Crystal; Space group; System; Theory; Remark; Result
Pd7Ag; Fm-3m, cubic; (331) surface; DFT (r2SCAN); -; surface energy per unit area 1.66 J/m2
Ag2Ga2TeSe3; C2; -; phonons at Γ and the response to a field (r²SCAN+rVV10); -; "ε_s (AMSET input) 10.9; effective energy of the polar optical phonons 24 meV"
Ba(N3)2; P21/m; -; HSE06, on the structure from r²SCAN+rVV10; -; high-frequency dielectric constant (HSE06) 2.94
Y2HfO5; Cmcm, orthorhombic; -; DFT (r2SCAN); -; "κ_lat along the a axis at 300 K from the phonon Boltzmann equation in r2SCAN 11.30 W m-1 K-1; BTE-calculated b-direction phonon thermal conductivity κ_ph at 300 K in r2SCAN 7.32 W m-1 K-1; c-axis lattice thermal conductivity at 300 K from the Boltzmann transport equation with r2SCAN 11.71 W m-1 K-1; κ-weighted median phonon MFP (r2SCAN, BTE, 300 K) 54.1 nm; mean κ_lat at 300 K with no phonon–isotope scattering (r2SCAN phonon BTE) 10.13 W m-1 K-1; 4-phonon to total scattering rate ratio for heat-carrying modes (phonon BTE, r2SCAN, 300 K) 5.6 %"
Co2P2O7; P21/c, monoclinic; -; r²SCAN+U; without scattering by spins; "a-axis lattice thermal conductivity κ_lat at 300 K (r2SCAN+U, phonon BTE) 1.62 W m-1 K-1; r2SCAN+U phonon thermal conductivity in the b direction at 300 K from the Boltzmann transport equation 1.95 W m-1 K-1; r²SCAN+U Boltzmann transport lattice thermal conductivity κ_lat along [001] at 300 K 1.44 W m-1 K-1; maximum directional κ_L at 300 K from the r2SCAN+U phonon Boltzmann transport equation 1.95 W m-1 K-1; r2SCAN+U BTE mean phonon thermal conductivity at 300 K neglecting phonon-isotope scattering 1.68 W m-1 K-1"
Sc4GaS2; Cmcm, orthorhombic; -; DFT (r2SCAN); -; compression modulus 91 GPa
Mg4TiN4; P-1, triclinic; -; r²SCANh; -; net magnetization 0.00 Bohr magnetons per atom
Au3SnP7; P21/m; -; DFT (r2SCAN); -; formation energy from the elements -0.14 eV atom⁻¹
Ba2U2O7; Imma, orthorhombic; -; r²SCAN+U; -; volume per atom 17.4 A^3/atom
HoIrSi3; I4mm, tetragonal; -; DFT (r2SCAN); -; formation energy from the elements -0.82 eV atom⁻¹
In2AlAsSe3; Cm; -; hybrid DFT (HSE06); -; calculated E_gap 1.37 eV
Ta2NbB2; P4/mbm, tetragonal; (201) surface; DFT (r2SCAN); -; E_vac − E_F 4.34 eV
CuGaSiSe4; I-4, tetragonal; temperature: 300, mass of: Ga, mass: 206.0; Boltzmann equation in r²SCAN, with Ga's mass set to 206; -; "relative coherence contribution to the lattice thermal conductivity at 300 K (BTE, r2SCAN, one element's mass changed) 0.94 %; four-phonon scattering fraction for heat-carrying modes at 300 K from the Boltzmann transport equation with r2SCAN and an altered atomic mass for one element 8.6 %; phonon mean free path at 50% cumulative lattice thermal conductivity at 300 K (BTE, r2SCAN, one element's mass changed) 140.7 nm; lattice thermal conductivity along the a axis at 300 K from the Boltzmann transport equation in r2SCAN with the atomic mass of one element changed 5.56 W m-1 K-1; b-axis lattice thermal conductivity at 300 K (BTE, r2SCAN) with the atomic mass of one element changed 5.56 W m-1 K-1; r²SCAN Boltzmann transport lattice thermal conductivity κ_lat along c at 300 K with an artificial mass for one element 7.23 W m-1 K-1"
Zr6CN3; R3, rhombohedral; (2-1-13) surface; r²SCAN+rVV10; -; surface energy per unit area 2.20 J/m2
Al2BiSb; I-42d; -; HSE06+D3; -; formation energy from the elements -0.05 eV atom⁻¹
Mg2HgZn2Se5; Cmc21, orthorhombic; -; r²SCAN+rVV10; -; "density 5.13 g/cm^3; E_hull (compound itself excluded from the hull) 24 meV/atom; cohesive energy E_c 3.07 eV atom⁻¹"